{"formula": "Re at the bcc Mo Σ13 (431)[1̄11] symmetric tilt boundary", "case": "one segregated atom for every 1.01 nm² of boundary", "xc": "r²SCAN", "remark": "not checked against measurements", "free surface segregation energy E_seg (bulk Mo substitutional reference, as-cleaved solute site, exothermic negative) [eV]": 0.04}